Simulation summary

Compound  Symmetry  System  Functional  Remark  Result
gaseous MoCl3Br2⁻  -  anion of: dibromotrichloromolybdenum  ωB97M-V//ωB97X-D3(BJ)  -  2S+1 (ground state) 3
dual cation-doped m-ZrO2 (P21/c) with La on 12.5% and Ti on 6.25% of cation sites and charge-compensating vacancies on 3.12% of O sites  -  unstressed, disorder represented by a single Zr26La4Ti2O62 quasirandom cell  HSE06 on r2SCAN+rVV10 geometries  not checked against measurements; the polar phase is strongly distorted  shift of the highest occupied level from its position in the polar Pca2_1 phase, using anion alignment 0.08 eV; CBM position referenced to the CBM of the polar Pca21 phase, using anion alignment 0.18 eV
a-HfO2 (6.7 OH/nm²)  -  reaction O-H* + SiMe3(NHSiMe3) → O-SiMe3* + SiMe3(NH2) (SiMe3(NHSiMe3) = hexamethyldisilazane), 1.19 nm² supercell, gas pressure 10 Pa  transition-state theory on rev-vdW-DF2//r2SCAN+rVV10  not checked against measurements; one patch of a glass that a learned potential made  Arrhenius-form activation energy for release of the gaseous product from the surface at 250 °C 0.66 eV; log10(k_des/s⁻¹) of the gaseous product at 250 °C 12.6
c-Ge (Fd-3m) containing 1.4×10²¹ Sb atoms per cm³ on lattice sites (3.12 at.%)  -  periodic dopants in the neutral charge state, lattice vectors of the r2SCAN-relaxed undoped host  r2SCAN  rough, as the carriers share unlike valleys  mean lattice strain Δa/a on cell relaxation 0.738 %; dopant-induced linear strain normalized to dopant density 5.40 Å^3
c-elemental silicon  -  Al-vacancy complex, spin-polarized, total moment 0 μB at charge state +1 and 1 μB at charge state 0  DD-r2SCAN  such values missed their lab check  Eem for electron capture at q = +1 (vertical, if radiative) 0.87 eV; optical ionization energy (vertical) for electron detrapping from charge 0 1.03 eV; vertical PL energy, valence band hole captured by the defect at q = 0 0.12 eV; E_opt (vertical), hole photoionization to the valence band from charge +1 0.28 eV
sphalerite-structure Ga0.75Sc0.25N:Gd (8.33 at.% of cations)  -  unstressed, disorder represented by a single Ga32Sc12Gd4N48 quasirandom cell  r2SCAN+rVV10  not checked against measurements  relative energy with respect to the wurtzite phase 67.8 meV per formula unit
Ruddlesden-Popper-type Ba2HfO4  -  monodomain I4/mmm phase under (001) epitaxial strain of -2%, referred to ideal Ruddlesden-Popper axes a ≤ b, fixed-strain response at 0 K  r2SCAN+rVV10 with PBEsol's Born charges and ε∞  not checked against measurements  effective out-of-plane k value over ±1 MV/cm 20.3; induced polarization along the film normal at E = 1 MV/cm 1.71 μC/cm²; out-of-plane energy storage density at 1 MV/cm 0.85 J/cm³
ZrCl4 on alpha-cristobalite SiO2(101) bearing 4.9 surface Si-CH3 groups per nm²  -  adsorbed as the whole molecule, 0.61 per square nanometre  r2SCAN+rVV10  -  energy cost of deforming the surface to its adsorbed geometry 0.01 eV; distortion energy of the adsorbate, E_dist,ads 0.03 eV; ΔE_int of the deformed adsorbate and slab -0.36 eV; adsorption energy contribution from nonlocal vdW correlation -0.25 eV; ΔZPE of adsorption 0.01 eV; largest harmonic wavenumber of the adsorbed species 419 cm^-1
interstitial H in non-crystalline In2O3  -  -  HSE06 (relaxed in HSE06)  a learned potential made the glass; not checked against measurements; the RPA puts such levels lower in energy  SD over samples of ε(+1/-1) (most stable site for each charge, hydride only at q = -1) 0.12 eV
gaseous TiCpCl  -  name: chloro(cyclopentadienyl)titanium  ωB97M-V//ωB97X-D3(BJ)  -  Ti 3d contribution to the hole orbital after ionisation without geometry relaxation 70 %; Ti 4s contribution to the hole orbital after ionisation without geometry relaxation 23 %; r_rms (ionized orbital, vertical ionization) 1.4 Å
amorphous In-Ga oxide (In:Ga = 1:1)  -  O atom (bonded to 3 Ga at 1.88 to 1.98 Å), defect-free, quenched sample 2  r2SCAN  such values missed their lab check; a learned potential made the glass  NQCC C_Q for ¹⁷O 5.46 MHz; electric field gradient asymmetry parameter 0.55
aluminum- and yttrium-doped Pca2_1 Hf0.5Zr0.5O2 with the two dopants on 3.12% and 3.12% of the cation sites respectively and 1.56% of the O sites vacant for charge compensation  -  unstressed, disorder represented by a single Hf15Zr15AlYO63 quasirandom cell  r2SCAN+rVV10  not checked against measurements  calculated E_gap (counting any defect levels) 4.1 eV
gaseous P(SiH3)3  -  name: tris(silyl)phosphine  binary-encounter-Bethe (BEB) theory on Hartree-Fock orbitals with an ωB97M-V threshold  not checked against measurements  electron collisional ionisation rate coefficient in a Maxwellian plasma with kT_e = 2 eV 4.9e-16 m³/s; electron collisional ionisation rate coefficient in a Maxwellian plasma with kT_e = 3 eV 4e-15 m³/s; electron collisional ionisation rate coefficient in a Maxwellian plasma with kT_e = 5 eV 2.6e-14 m³/s; electron collisional ionisation rate coefficient in a Maxwellian plasma with kT_e = 10 eV 1.3e-13 m³/s
clean Ge(001)-(2×1) surface  -  reaction BH3(g) → BH2* + H* (dissociative adsorption; BH2 goes to the Ge atom and H to the Ga atom) at the two atoms of one dimer (bare Ge and bare Ga), 2.56 nm² supercell  RPBE//r2SCAN+rVV10  not checked against measurements  adsorption energy of the reactant before it reacts (negative values mean binding) -1.00 eV; energy of reaction, from isolated reactants to product -0.45 eV; energy of reaction from isolated reactants to product, at the best site identified -0.84 eV
wurtzite GaN with Sc on 16.7% of the cation sites, with the dopants filling adjacent basal planes in turn  -  stress-free, Ga40Sc8N48 cell  r2SCAN+rVV10  -  mean Born effective charge of gallium at right angles to the c axis 2.67 e; mean BEC of Ga along c 2.80 e; mean Born effective charge of scandium at right angles to the c axis 3.12 e; mean BEC of Sc along c 3.06 e; mean Born effective charge of nitrogen at right angles to the c axis -2.75 e; mean BEC of N along c -2.84 e
amorphous Si3N4 with 4.3 NH2 and 4.3 NH per 100 Å² of surface  -  reaction N-H* + Hf(MeCp)2Me2 → N-Hf(MeCp)2Me* + CH4 (Hf(MeCp)2Me2 = dimethylbis(methylcyclopentadienyl)hafnium) at a full inhibitor layer of acetylacetone (enol) (bound by Hacac + NH2* → C5H7O2* + NH3; 3.4 per nm²), less one molecule per cell,, 1.16 nm² supercell, gas pressure 10 Pa  transition-state theory on ωB97M-V//r2SCAN+rVV10  not checked against measurements; its edge-sharing tetrahedra may be unusually reactive; one patch of a glass that a learned potential made; the slab has a lower form; with estimated vibrations  Arrhenius activation energy of the reaction from the adsorbed state at 250 °C 2.52 eV; log10(k/s⁻¹) from the adsorbed state at 250 °C -13.0; log10 of the reactive sticking probability at 250 °C -22.4
diamond-cubic germanium  -  Ni in an interstitial position, electrically neutral, 1x10^20 defects/cc  HSE06 (partly with r2SCAN force constants) + T-matrix and Boltzmann transport  the same calculation in r2SCAN missed its lab check; rough, as an atom is too loosely held to be harmonic  mean phonon-defect scattering rate τ⁻¹ at 0.5 THz from the force-constant perturbation VK alone 0.0064 ns⁻¹; mean phonon-defect scattering rate τ⁻¹ at 1 THz from the force-constant perturbation VK alone 0.12 ns⁻¹; mean phonon-defect scattering rate τ⁻¹ at 1.5 THz from the force-constant perturbation VK alone 1.1 ns⁻¹; mean phonon-defect scattering rate τ⁻¹ at 2 THz from the force-constant perturbation VK alone 24 ns⁻¹; mean phonon-defect scattering rate τ⁻¹ at 3 THz from the force-constant perturbation VK alone 44 ns⁻¹; mean phonon-defect scattering rate τ⁻¹ at 4 THz from the force-constant perturbation VK alone 12 ns⁻¹
clean Mo(110) vs. amorphous Ta2O5 with 4.7 OH/nm²  -  initial uptake of Mo(CO)6 with no inhibitor, partial pressure of the precursor: 10 Pa  transition-state theory on r2SCAN+rVV10 (no better than guessing on published processes)  this method missed its lab check on sticking probabilities; first steps on ideal surfaces, not a film's selectivity; one patch of a glass that a learned potential made; the slab has a lower form; this approach missed its lab check on selectivity; uptake on Mo(110) may be too high  log10 of the Mo(110)/Ta2O5 uptake rate ratio at 150 °C 10.3; log10 of the Mo(110)/Ta2O5 uptake rate ratio at 250 °C 9.2; log10 of the Mo(110)/Ta2O5 uptake rate ratio at 350 °C 8.4
amorphous InGaZnO4 with 6.9 OH per nm²  -  reaction O-[C3H9Si]* + Hf(NMe2)4 → O-Hf(NMe2)3* + [C3H9Si]NMe2 (Hf(NMe2)4 = tetrakis(dimethylamido)hafnium) at a full inhibitor layer of (dimethylamino)trimethylsilane (bound by SiMe3(NMe2) + H* → SiC3H9* + C2H7N; 3.4 per nm²), 1.16 nm² cell  optB88-vdW//r2SCAN+rVV10  not checked against measurements; from a constrained structure, not a true saddle; one patch of a glass that a learned potential made; the slab has a lower form  transition-state energy relative to the separated reactants 1.87 eV; activation energy Ea referenced to the adsorbed state 2.74 eV
pristine Co(0001)  -  C atom (bonded to 3 H and C) of intact adsorbed EtSH, coverage 1.19 × 10¹⁴ cm⁻²  r2SCAN+rVV10  at best metastable, as a reacted form is lower  bond length d(C-H) 1.09 Å; internuclear distance of the carbon-carbon bond 1.51 Å; height relative to the topmost heavy atom of the surface before adsorption 3.8 Å
model native oxide of W: a-WO3, 4.1 OH nm⁻²  -  reaction Ru(tmm)(CO)3 → Ru(tmm)(CO)2* + CO (Ru(tmm)(CO)3 = tricarbonyl(trimethylenemethane)ruthenium) at a full inhibitor layer of trimethoxy(propyl)silane (bound by Si(nPr)(OMe)3 + H* → SiC5H13O2* + CH4O; 2.0 per nm²), 1.46 nm² supercell, gas pressure 10 Pa  transition-state theory on r2SCAN+rVV10  not checked against measurements; an unconfirmed saddle; one patch of a glass that a learned potential made; with estimated vibrations  log10 of the prefactor of the reaction from the adsorbed state in s⁻¹ at 250 °C 13.0; log10(k/s⁻¹) from the adsorbed state at 250 °C -6.6
tungstenite (tungsten(IV) sulfide)  P63/mmc  substitutional Mo on the W site, 2H polytype, at the measured lattice, charge 0, atom: W with 6 S at 2.40 Å, 3.2 Å from the defect  r2SCAN ΔSCF  such values missed their lab check, which had only other elements  ΔEB(W 4f) relative to the perfect crystal 0.01 eV; W 4f initial-state CLS vs. defect-free bulk 0.01 eV; final-state relaxation contribution to the W 4f BE shift from the perfect-lattice value 0.00 eV
face-centered cubic gold  -  substitutional Zn  r2SCAN  the same calculation in PBEsol missed its lab check  defect relaxation volume -3.2 Å^3; slope of the defect formation energy versus biaxial strain in the (111) plane (tensile positive) 17 meV/%; slope of defect formation energy vs. axial tensile strain, uniaxial stress in the [100] direction 2 meV/%
cleavage of hydrogen from surface-bound CH3C(CH2)N, with CH3C(CH)N and H both staying adsorbed, on Al3Ta(110) terminated by aluminum  -  -  rev-vdW-DF2  not checked against measurements  reaction energy with each species adsorbed separately 0.36 eV
pristine Cu(111)  -  C atom (bonded to 3 H and C) of intact adsorbed Si(nPr)(OMe)3, coverage 0.67 × 10¹⁴ cm⁻²  RPBE ΔSCF on r2SCAN+rVV10 geometries  not checked against measurements; the hole is probably overscreened in this small cell  core-level C 1s binding-energy shift (relative to C bonded to 3 H and C in gaseous Si(nPr)(OMe)3, after adding the adsorbate-free surface's work function) -0.63 eV
CH3OH* → CH3O* + H* on W(110)  -  -  rev-vdW-DF2  this method missed its lab check  energy barrier for the surface reaction from the adsorbed initial state 0.32 eV; transition-state energy relative to the gas-phase reactant -0.58 eV
amorphous In-Ga oxide (In:Ga = 1:5)  -  O atom (bonded to 3 Ga at 1.85 to 1.89 Å), defect-free, quenched sample 2  r2SCAN  such values missed their lab check; a learned potential made the glass  NQCC C_Q for ¹⁷O 4.53 MHz; electric field gradient asymmetry parameter 0.78
rhodium monosilicide  Pnma  boron trapped by the silicon vacancy, B coordinated by 6 Rh and 2 Si  r2SCAN  rough, from a coarse k-mesh  defect relaxation volume -6.0 Å^3
gaseous MnH(CO)4  -  name: tetracarbonylhydridomanganese  binary-encounter-Bethe (BEB) theory on Hartree-Fock orbitals with an ωB97M-V threshold  not checked against measurements; Hartree-Fock's electronic state may differ from DFT's  electron collisional ionisation rate coefficient in a Maxwellian plasma with kT_e = 2 eV 4.3e-16 m³/s; electron collisional ionisation rate coefficient in a Maxwellian plasma with kT_e = 3 eV 2.7e-15 m³/s; electron collisional ionisation rate coefficient in a Maxwellian plasma with kT_e = 5 eV 1.5e-14 m³/s; electron collisional ionisation rate coefficient in a Maxwellian plasma with kT_e = 10 eV 8e-14 m³/s
CHCCH adsorbate on the Co/Si-terminated CoSi2(110) facet  -  -  rev-vdW-DF2  -  d_min(C–Si), adsorbate C to surface Si 1.87 Å; d_min(C–Co), adsorbate C to surface Co 2.04 Å; longest intra-adsorbate C-H bond length 1.10 Å; maximum C-C bond length within the adsorbate 1.37 Å
N2 adsorbed on Mo(110), with half a layer of O in threefold hollows (2×1)  -  coverage 0.89 per nm², intact  vdW-DF2  -  d_min(N_ads-Mo_surf) 2.29 Å
magnesium monoxide  Fm-3m  substitutional Ce on the Mg site, defects of charge +2 at 1×10²⁰ cm⁻³, 300 K, single-mode relaxation time approximation, no scattering by free electrons or holes  PBEsol (partly with r2SCAN force constants) + T-matrix and Boltzmann transport  the same calculation in r2SCAN missed its lab check on dopants that give free carriers; the defect's scattering is probably a little low  cut-off frequency below which phonon modes account for 50% of the lattice heat conduction 6.3 THz; phonon mean free path Λ corresponding to a normalized cumulative thermal conductivity of 50% 20 nm